Ga8P5As3 (P3m1), neutral P-on-Ga antisite (site 3 of 8), 48-atom cell, from the pure elements by HSE (remark: doubtful: it includes the strain energy of another functional's geometry) => formation energy E$_{f}$ 3.03 eV